First-principles data

Compound; Symmetry; System; Theory; Remark; Result
Ta3Ni; #223; neutral N interstitial defect (N_{i}), Ni-rich environment, 32 atoms per supercell; hybrid DFT (HSE06); doubtful: it includes the strain energy of another functional's geometry; formation energy -0.56 eV
GeC; P-6m2; -; DFT (r2SCAN); -; "a 3.218 angstrom; unit-cell parameter c 10.81 angstrom"